First-principles data

- otherwise adsorbate-free Si(001)-(2×1), reaction BH2* → BH* + H* (decomposition of an adsorbed fragment; the group's H moves to a surface Si atom that is three or more bonds from its site, and its B atom bonds to a surface Si atom that is two bonds from its site) at the two atoms of one dimer (Si-BH2 and Si-H), 2.36 nm² supercell: RPBE//r2SCAN+rVV10 (remark: r2SCAN+rVV10 missed its lab check on barriers; a bare dimer is flat rather than buckled in some state; a spin crossing wasn't calculated; a structure isn't fully relaxed; its electronic state is in doubt; the surface rearranged as it relaxed) activation energy 1.83 eV, reverse barrier height Eb,rev 2.09 eV
- hydroxylated α-cristobalite SiO2(101) with 4.9 single silanols per nm², reaction Hf-O-H* + TiCl4 → Hf-O-TiCl3* + HCl (next cycle's ligand exchange; following O-H* + HfCl4 → O-HfCl3* + HCl and then O-HfCl3* + H2O → O-HfCl2(OH)* + HCl and then O-HfCl2(OH)* + H2O → O-HfCl(OH)2* + HCl and then O-HfCl(OH)2* + H2O → O-Hf(OH)3* + HCl; the grafted Hf is bonded to one O and one OH of the surface), 1.63 nm² supercell: HSE06-D3(BJ)//r2SCAN+rVV10 (remark: r2SCAN+rVV10 missed its lab check on barriers; a lower path may exist; other bonds change too) activation energy relative to the initial point of the path 1.16 eV, energy of the transition state above the separated reactants -0.30 eV, reverse activation barrier measured from the adsorbed final state 0.23 eV, energetic span of the reaction path, desorption included (largest rise from any state to a later one) 1.19 eV